Computed values

According to DD-r2SCAN + one-dimensional multiphonon theory with HSE06 coupling, Cr_{Hf} in monoclinic HfO2 (net magnetization 2 μB (q = +2), 1 μB (q = +1)) (remark: the same atoms are lower as another defect; the host also self-traps holes; from an extrapolated curve; such values missed their lab check badly, and real capture can be far faster) has a direct non-radiative multiphonon capture cross-section for holes at 300 K, defect initially in charge state +1 of 4.6e-18 cm².

According to harmonic transition-state theory on RPBE//rev-vdW-DF2, CH2* → CH* + H* on the Si-terminated Mo5Si3(110) surface has a log10 of the forward rate coefficient in s⁻¹ at 200 °C of 7.0, a log10 of the forward rate coefficient in s⁻¹ at 300 °C of 8.0, a log10 of the forward rate coefficient in s⁻¹ at 400 °C of 8.8 and a base-10 logarithm of the per-site reverse rate constant in s⁻¹ at 300 °C and unit coverages of 6.9.

At the HSE06 level, a C_{Si}-Sn_{Si} pair in α-quartz SiO2 (P3221, #154) (charge +1, spin 1/2, about C1 symmetry, nucleus: Sn with 4 O at 1.88 to 1.99 Å, part of the defect, 3.41 Å from the atom with the most spin) (remark: the isotropic part lacks core polarization) shows a principal ¹¹⁹Sn hyperfine coupling constant of smallest magnitude of -0.83 MHz, an intermediate-magnitude principal value of the ¹¹⁹Sn hyperfine tensor of -0.86 MHz and a tin-119 hyperfine tensor eigenvalue with the largest absolute value of -2.82 MHz.

At the r2SCAN+rVV10 level, the reaction C2F3O2* + H* → CF3COOH at a full inhibitor layer of CF3COOH (bound by CF3COOH + OH* → C2O2F3* + H2O; 3.6 per nm²) on amorphous Al2O3 surface bearing 7.2 OH groups per nm² (in-plane cell area 1.11 nm²) (remark: this method missed its lab check on layers' densities and losses; one patch of a glass that a learned potential made; the slab has a lower form) shows an activation energy barrier of 0.89 eV, a ΔEr (products adsorbed on the surface) of 0.78 eV, an overall reaction energy to the desorbed, non-interacting products of 1.71 eV and a byproduct desorption energy, E_des of 0.93 eV.

At the DD-RSH-CAM level, Re_{Zr} in t-ZrO2 shows a shortest Re–O bond length, q = +3 of 1.74 Å, an off-centre displacement of the Re atom at charge +3 of 0.33 Å, a shortest Re–O bond length, q = +2 of 1.79 Å, an off-centre displacement of the Re atom at charge +2 of 0.25 Å, a shortest Re–O bond length, q = +1 of 1.90 Å and an off-centre displacement of the Re atom at charge +1 of 0.02 Å.

At the PBE0-D3(BJ) on r2SCAN+rVV10 geometries level, the reaction La-O + HF → La-F + H-O of one molecule with one La-O bond in amorphous La2Si2O7 (at one 2.46 Å bond picked as typical, with the attacked La bonded to 6 O, and the leaving O to 1 Si and 2 La at angles of 120° and 132° to the bond) (remark: a learned potential made the glass; the molecule falls apart with no barrier) shows a theoretical supercell band gap at Γ in the product state of 6.79 eV.

At the r2SCAN+rVV10 level, RuCp2 adsorbed on bare GaN(10-10) (1.01 intact molecules per nm²) (remark: not checked against measurements; partly dissociated, with a bond stretched by over 18%) shows an adsorption energy (negative if bound) of -1.70 eV.

At the DD-RSH-CAM level, Ga on C's site in C (Fd-3m) (remark: this method missed its lab check on levels) shows a FWHM at 300 K of the luminescence from electron capture by a centre of charge 0 of 0.40 eV.

According to optB88-vdW//rev-vdW-DF2, the reaction of adsorbed NH3 with adsorbed I to form adsorbed NH2 and adsorbed HI on the Si-terminated (10-12) facet of TaSi2 (remark: not checked against measurements; the surface itself rearranges) has an energy of reaction with all species adsorbed separately of 0.93 eV.

At the r2SCAN+rVV10 on rescaled rev-vdW-DF2 geometries level, Nb substituting for one Si atom at a depth of 3.0 Å in Si-terminated NiSi2(111) (remark: the same calculation in rev-vdW-DF2 missed its lab check on pure metals) shows an E_sub (Nb replacing Si, solid Nb and Si as references) of 0.63 eV and a segregation energy relative to the equivalent site 4.6 Å below the surface (negative if this site is favored) of -0.24 eV.

At the r2SCAN-D4/SMD//B3LYP-D4 with 12 explicit outer waters level, the binding of HF to [Ge(OH)4] in water to give [GeF(OH)3(H2O)] (remark: not checked against measurements, and ωB97M-V/SMD's mean absolute error on binding constants is 1.8 log units) shows a base-10 logarithm of the equilibrium constant at 25 °C of 2.3.

At the HSE06 level, Ta on Mo's site in free-standing monolayer MoS2 (2H) under 2% biaxial tension shows a q at EF = E_VBM + Eg/2 of -1 e, a highest accessible stable charge state q of 0.00 e and a most negative thermodynamically stable charge of -1 e.

According to r2SCAN, vacancy-mediated migration of Zr in TiAl3 (I4/mmm, #139) (occupying the Al lattice site, associated with a missing Al atom) has a net atomic charge of Zr from Bader analysis, lowest-energy state of 0.80 e, a Zr magnetic moment in the lowest-energy configuration of 0.03 μ_B, a ΔV_rel (ground state) of 4.8 Å³, a shortest Zr–Ti interatomic distance in the most stable configuration of 2.82 Å and a shortest Zr–Al interatomic distance in the most stable configuration of 2.83 Å.

According to B2GP-PLYP-D3(BJ)//ωB97X-D3(BJ), the I⁻ + CHFBr⁺ ion-pair channel of gas-phase CHFBrI under electron impact (remark: not checked against measurements) has a thermochemical onset at 0 K of 7.42 eV.

According to PBE0-D3(BJ)//ωB97X-D3(BJ), gaseous nBu (name: butyl radical) (remark: not checked against measurements; the ion is at best metastable) has an anion vertical electron detachment energy (VEDE) of 0.28 eV.

At the ωB97M-V//ωB97X-D3(BJ) level, the unimolecular dissociation pathway AlH(OH)⁻ → OH⁻ + AlH in vacuum (remark: not checked against measurements) shows a dissociation energy at 0 K of 3.29 eV.